First-principles data

Within DD-r2SCAN, a substitutional P impurity at the Si site adjacent to a vacancy on the Si sublattice (P_Si–V_Si) in alpha-quartz SiO2 (N↑ − N↓ equivalent to 1 μB at q = -2 and 0 μB at q = -3, higher-lying local minimum at q = -3) (remark: one charge is never the lowest (negative U); an unsure charge correction; such values missed their lab check) is found to have a vertical emission energy for radiative electron capture at charge state -2 of 1.62 eV, a vertical optical ionization energy, electron to the conduction band, initial charge state -3 of 5.12 eV, a photon energy of vertical emission on hole capture at charge -3, if radiative of 5.46 eV and a vertical absorption energy for exciting a valence band electron to the defect at charge -2 of 8.96 eV.

A substitutional Ti impurity at the Ga site (Ti_Ga) in GaP (gallium phosphide) (spin state with total moment 1 μB for defect charge 0 and 2 μB for defect charge -1) was studied in HSE06 (remark: such energies were too low in their lab check), where its vertical emission energy for radiative electron capture at charge state 0 equals 0.62 eV, its vertical optical ionization energy, electron to the conduction band, initial charge state -1 equals 0.82 eV, its photon energy of vertical emission on hole capture at charge -1, if radiative equals 1.44 eV and its vertical absorption energy for exciting a valence band electron to the defect at charge 0 equals 1.64 eV.

A substitutional Be dopant adjacent to a H interstitial (Be_C–H_i) in diamond (C) (spin state with total moment 1 μB for defect charge 0 and 0 μB for defect charge -1) was studied in HISS (remark: such values missed their lab check), where its vertical emission energy for radiative electron capture at charge state 0 equals 4.53 eV, its vertical optical ionization energy, electron to the conduction band, initial charge state -1 equals 5.34 eV, its photon energy of vertical emission on hole capture at charge -1, if radiative equals 0.68 eV and its vertical absorption energy for exciting a valence band electron to the defect at charge 0 equals 1.49 eV.

An Al antisite on the As site (Al_As) in AlAs (aluminum arsenide) (spin state with total moment 0 μB for defect charge +4 and 1 μB for defect charge +3) was studied in HSE06 (remark: one charge is never the lowest (negative U); such energies were too low in their lab check), where its vertical emission energy for radiative electron capture at charge state +4 equals 1.42 eV and its vertical absorption energy for exciting a valence band electron to the defect at charge +4 equals 0.67 eV.

Within HSE06, Re on Cd's site in zinc-blende CdTe (space group F-43m) (net spin 4 μB at charge +1 and 5 μB at charge 0, in a metastable form at charge +1) (remark: such energies were too low in their lab check) is found to have a vertical emission energy for radiative electron capture at charge state +1 of 0.56 eV, a vertical optical ionization energy, electron to the conduction band, initial charge state 0 of 1.21 eV, a photon energy of vertical emission on hole capture at charge 0, if radiative of 0.30 eV and a vertical absorption energy for exciting a valence band electron to the defect at charge +1 of 0.95 eV.

Within DD-r2SCAN, a substitutional N impurity at the O site (N_O) in sapphire (Al2O3) (spin state with total moment 1 μB for defect charge 0 and 0 μB for defect charge -1) (remark: such values missed their lab check) is found to have a vertical emission energy for radiative electron capture at charge state 0 of 4.42 eV, a vertical optical ionization energy, electron to the conduction band, initial charge state -1 of 7.62 eV, a photon energy of vertical emission on hole capture at charge -1, if radiative of 2.53 eV and a vertical absorption energy for exciting a valence band electron to the defect at charge 0 of 5.73 eV.

Within HSE06, a substitutional P impurity at the S site (P_S) in sphalerite (ZnS) (spin state with total moment 1 μB for defect charge +2 and 0 μB for defect charge +1) (remark: one charge is never the lowest (negative U); such energies were too low in their lab check) is found to have a vertical emission energy for radiative electron capture at charge state +2 of 2.61 eV and a vertical absorption energy for exciting a valence band electron to the defect at charge +2 of 0.77 eV.

Within r2SCAN, a vacancy on the O sublattice adjacent to a H interstitial (V_O–H_i) in HfZrO4 (hafnium zirconium oxide) (space group Pc) (O site, CN = 2 Hf + 1 Zr, ⟨d⟩ = 2.11 Å, M = 0 μB (q = +3) and 1 μB (q = +2)) (remark: one charge is never the lowest (negative U); the pair isn't bound at some charges; such energies were too low in their lab check) is found to have a vertical emission energy for radiative electron capture at charge state +3 of 0.48 eV and a vertical optical ionization energy, electron to the conduction band, initial charge state +2 of 2.68 eV.

A substitutional As dopant adjacent to a vacancy (As_Ge–V_Ge) in Ge (spin state with total moment 1 μB for defect charge -2 and 0 μB for defect charge -3) was studied in HSE06 (remark: less sure for a partly filled level; such energies were too low in their lab check), where its vertical emission energy for radiative electron capture at charge state -2 equals 0.15 eV, its vertical optical ionization energy, electron to the conduction band, initial charge state -3 equals 0.25 eV, its photon energy of vertical emission on hole capture at charge -3, if radiative equals 0.54 eV and its vertical absorption energy for exciting a valence band electron to the defect at charge -2 equals 0.64 eV.

A substitutional C impurity at the Si site (C_Si) in β-Si3N4 (spin state with total moment 1 μB for defect charge +1 and 0 μB for defect charge 0) was studied in r2SCAN (remark: one charge would lose its carrier to a band; such energies were too low in their lab check), where its vertical emission energy for radiative electron capture at charge state +1 equals 3.51 eV and its vertical absorption energy for exciting a valence band electron to the defect at charge +1 equals 1.48 eV.

Sr on Al's site in wurtzite AlN (space group P63mc) (net spin 3 μB at charge +2 and 2 μB at charge +1, in a metastable form at charge +1) was studied in HISS (remark: the spin is unsure; such values missed their lab check), where its vertical emission energy for radiative electron capture at charge state +2 equals 5.03 eV and its vertical absorption energy for exciting a valence band electron to the defect at charge +2 equals 1.59 eV.

Within DD-r2SCAN, a substitutional Pt impurity at the Zr site (Pt_Zr) in baddeleyite (ZrO2) (spin state with total moment 1 μB for defect charge +1 and 0 μB for defect charge 0) (remark: the host also self-traps holes; such values missed their lab check) is found to have a photon energy of vertical emission on hole capture at charge 0, if radiative of 0.31 eV and a vertical absorption energy for exciting a valence band electron to the defect at charge +1 of 2.29 eV.

La on Zr's site in ZrSiO4 (space group I41/amd) (net spin 1 μB at charge 0 and 0 μB at charge -1) was studied in r2SCAN (remark: depends on the cell's size; less sure for a partly filled level; such energies were too low in their lab check), where its vertical emission energy for radiative electron capture at charge state 0 equals 4.80 eV and its vertical absorption energy for exciting a valence band electron to the defect at charge 0 equals 0.44 eV.

A F interstitial adjacent to an O interstitial (F_i–O_i) in Si (N↑ − N↓ equivalent to 1 μB at q = 0 and 0 μB at q = -1, higher-lying local minimum at q = 0) was studied in HSE06 (remark: one charge is never the lowest (negative U); such energies were too low in their lab check), where its vertical emission energy for radiative electron capture at charge state 0 equals 0.41 eV and its vertical absorption energy for exciting a valence band electron to the defect at charge 0 equals 0.73 eV.

S on O's site next to a vacancy of Ga in beta-Ga2O3 (space group C2/m) (on the Ga site with 4 O neighbours at a mean 1.84 Å and the O site with 3 Ga neighbours at a mean 1.91 Å, net spin 0 μB at charge -1 and 1 μB at charge -2, in a metastable form at charge -1) was studied in HSE06 (remark: the same atoms are lower as another defect; a lower electronic state was found; one charge is never the lowest (negative U); the host also self-traps holes; such energies were too low in their lab check), where its photon energy of vertical emission on hole capture at charge -2, if radiative equals 0.51 eV.

Within DD-r2SCAN, P on In's site in zinc-blende InP (space group F-43m) (net spin 0 μB at charge +2 and 1 μB at charge +1) (remark: such values missed their lab check) is found to have a vertical emission energy for radiative electron capture at charge state +2 of 0.23 eV, a vertical optical ionization energy, electron to the conduction band, initial charge state +1 of 1.09 eV, a photon energy of vertical emission on hole capture at charge +1, if radiative of 0.39 eV and a vertical absorption energy for exciting a valence band electron to the defect at charge +2 of 1.25 eV.

A substitutional Mg impurity at the Si site adjacent to a F interstitial (Mg_Si–F_i) in 4H-SiC (space group P63mc) (at the k site of Si, total magnetic moment 1 μ_B for q = 0 and 0 μ_B for q = -1) was studied in r2SCAN (remark: such energies were too low in their lab check), where its vertical emission energy for radiative electron capture at charge state 0 equals 1.37 eV, its vertical optical ionization energy, electron to the conduction band, initial charge state -1 equals 2.11 eV, its photon energy of vertical emission on hole capture at charge -1, if radiative equals 0.50 eV and its vertical absorption energy for exciting a valence band electron to the defect at charge 0 equals 1.24 eV.

A Si antisite on the Hf site (Si_Hf) in hafnon (HfSiO4) (spin state with total moment 0 μB for defect charge 0 and 1 μB for defect charge -1) was studied in DD-r2SCAN (remark: such values missed their lab check), where its vertical emission energy for radiative electron capture at charge state 0 equals 0.57 eV, its vertical optical ionization energy, electron to the conduction band, initial charge state -1 equals 5.20 eV, its photon energy of vertical emission on hole capture at charge -1, if radiative equals 3.39 eV and its vertical absorption energy for exciting a valence band electron to the defect at charge 0 equals 8.01 eV.

A substitutional Au impurity at the Mg site (Au_Mg) in MgO (magnesium oxide) (spin state with total moment 0 μB for defect charge +3 and 1 μB for defect charge +2) was studied in HISS (remark: such values missed their lab check), where its vertical emission energy for radiative electron capture at charge state +3 equals 4.81 eV and its vertical absorption energy for exciting a valence band electron to the defect at charge +3 equals 3.00 eV.

A substitutional Mg impurity at the Sn site (Mg_Sn) in rutile SnO2 (spin state with total moment 1 μB for defect charge -1 and 0 μB for defect charge -2) was studied in HSE06 (remark: such energies were too low in their lab check), where its vertical emission energy for radiative electron capture at charge state -1 equals 0.37 eV, its vertical optical ionization energy, electron to the conduction band, initial charge state -2 equals 2.44 eV, its photon energy of vertical emission on hole capture at charge -2, if radiative equals 0.42 eV and its vertical absorption energy for exciting a valence band electron to the defect at charge -1 equals 2.49 eV.

A substitutional Tc impurity at the In site (Tc_In) in cubic In2O3 (In site, CN = 6 (O), d_avg = 2.19 Å, M = 1 μB (q = +3), 2 μB (q = +2)) was studied in DD-r2SCAN (remark: the host also self-traps holes; such values missed their lab check), where its photon energy of vertical emission on hole capture at charge +2, if radiative equals 0.06 eV and its vertical absorption energy for exciting a valence band electron to the defect at charge +3 equals 2.14 eV.

Within HISS, a substitutional C impurity at the O site adjacent to a substitutional La impurity at the Hf site (C_O–La_Hf) in monoclinic HfO2 (O site, CN = 4 (Hf), d_avg = 2.20 Å, M = 0 μB (q = -1), 1 μB (q = -2), metastable at q = -1) (remark: a lower electronic state was found; such values missed their lab check) is found to have a vertical emission energy for radiative electron capture at charge state -1 of 2.42 eV and a vertical optical ionization energy, electron to the conduction band, initial charge state -2 of 4.27 eV.

Cd on Ga's site next to a vacancy of Ga in wurtzite GaN (space group P63mc) (net spin 1 μB at charge +1 and 0 μB at charge 0) was studied in HISS (remark: the same atoms are lower as another defect; such values missed their lab check), where its vertical emission energy for radiative electron capture at charge state +1 equals 1.79 eV, its vertical optical ionization energy, electron to the conduction band, initial charge state 0 equals 3.27 eV, its photon energy of vertical emission on hole capture at charge 0, if radiative equals 0.79 eV and its vertical absorption energy for exciting a valence band electron to the defect at charge +1 equals 2.27 eV.

A substitutional Al impurity at the Ga site adjacent to a vacancy on the Ga sublattice (Al_Ga–V_Ga) in monoclinic InGaZnO4 (indium gallium zinc oxide) (space group P2/m) (cation-ordered cell, M = 0 μB at charge -1, M = 1 μB at charge -2, metastable structure in charge state -1) was studied in r2SCAN (remark: one charge is never the lowest (negative U); a lower electronic state was found; less sure for a partly filled level; such energies were too low in their lab check), where its vertical emission energy for radiative electron capture at charge state -1 equals 1.05 eV and its vertical absorption energy for exciting a valence band electron to the defect at charge -1 equals 0.74 eV.